First-principles data

## GaSiS (space group R-3m)
the study of doping limits (r²SCAN+rVV10, against HSE06's band edges) results
p-type doping limit above the valence-band top: -0.43 eV
n-type doping limit below the conduction-band bottom: -0.08 eV

## Gd12Al17Si3O45N3 (space group P1)
DFT-HSE06 results
calculated band gap: 4.66 eV

## HgCdNb2O7 (space group Ima2)
DFT-HSE06 results
calculated band gap: 2.72 eV

## In4Sb3Te (space group P3m1)
r²SCAN+rVV10 results
shear modulus: 19 GPa
Young's modulus: 50 GPa

## trigonal Ta3TeBr7 (space group P3m1)
vdW-DF3-opt2 results
formation energy: -0.83 eV/atom

## cubic ordered Sc0.0625Ga0.9375N (space group I-43m)
DFT-r2SCAN results
volume: 11.6 Å³/atom

## hexagonal NiTeO3 (space group P6_3)
r²SCAN+U results
energy above competing phases: 33 meV/atom

## trigonal AlMgSi2Te6 (space group P312)
DFT-r2SCAN results
bulk modulus: 17 GPa